Calculations on Sn4Ge3Pb3 (space group Imm2, #44) with PBE yield a DOS near EF (about ±0.2 eV) of 0.206 states/eV per atom.
Calculations on TiSnTe4 (space group P2/m, #10) (at the lattice parameters of ZrSnTe4) with rev-vdW-DF2 yield a DOS near EF (about ±0.2 eV) of 0.551 states/eV per atom.
Calculations on ordered Sn0.125Ge0.875 (space group R3m, #160) (-1.5% isotropic strain within the (0001) plane) with PBE yield a DOS near EF (about ±0.2 eV) of 0.063 states/eV per atom, a strain energy Es of 4.872 meV per atom and a mean in-plane stress σ∥ (positive = tensile) of -2.127 GPa.
With PBE, we obtain for tantalum mononitride (space group P63/mmc, #194) a DOS near EF (about ±0.2 eV) of 0.260 states/eV per atom.
Calculations on InTe (space group Fm-3m) (at 4 GPa) with r2SCAN yield a DOS near EF (about ±0.2 eV) of 0.417 states/eV per atom.
Calculations on CuBiH4 (space group Cmmm, #65) with LDA yield a DOS near EF (about ±0.2 eV) of 0.230 states/eV per atom.
Calculations on ZrIr4Zn (space group F-43m) with PBE yield a DOS near EF (about ±0.2 eV) of 0.782 states/eV per atom.
With PBEsol, we obtain for Ru2CoNiAl4 (space group R-3m, #166) a DOS near EF (about ±0.2 eV) of 0.218 states/eV per atom.